Simulation summary

amorphous InGaZnO<sub>4</sub> bearing 6.9 OH per nm², with adsorbed B<sub>2</sub>H<sub>6</sub>, intact molecule, surface coverage 0.86 nm^-2
functional: HSE06-D3//r²SCAN+rVV10
remark: not checked against measurements; one small patch, and a learned potential made the glass; the surface is metastable, as it has a lower form; at best metastable, as a reacted form is lower in r2SCAN+rVV10
adsorption energy (negative if bound): -0.46 eV

low-cristobalite SiO<sub>2</sub> (101) facet terminated by single silanols at 4.9/nm², Ge atom (bonded to 4 F, and to O of the surface) of intact adsorbed GeF4, coverage = 0.61/nm2
functional: r²SCAN ΔSCF on r²SCAN+rVV10 geometries
remark: its lab check passed, but had no case like this; a 3p hole stands in for the 3d one; at best metastable, as a reacted form is lower
core-level Ge 3d5/2 binding energy (from the vacuum level of the adsorbate-free surface, calibrated to one measured line): 39.30 eV